Computed values

Q: What does DFT-LDA give for monoclinic AlGaIn₂N₄ [Pm] (remark: doubtful: it includes the strain energy of another functional's geometry)?
A: The Ga<sub>3</sub>AlN<sub>4</sub>–In<sub>3</sub>AlN<sub>4</sub> mixing energy (Pm endmembers as reference) is -2.063 meV atom⁻¹.